Compound; Space group; Theory; Result
Cu3In3SiSe8; P-4, #81; HSE; atomic volume 25 Å3/atom
ScAsO3; Pnma, #62; G₀W₀@r2SCAN; offset of the lowest direct bandgap above the fundamental bandgap in one-shot GW before excitonic corrections 0.46 eV